First-principles data

triclinic Li2PbCeBr8 (lithium lead cerium bromide) (P-1) was studied in r²SCAN+rVV10, where its d_NN(Li–Br) equals 2.49 Å, its d_NN(Ce–Br) equals 2.75 Å and its d_NN(Pb–Br) equals 2.97 Å. CmAsO3 (P21/m) was studied in r2SCAN, where its d_NN(As–O) equals 1.76 Å and its Cm–O nearest-neighbor distance equals 2.46 Å.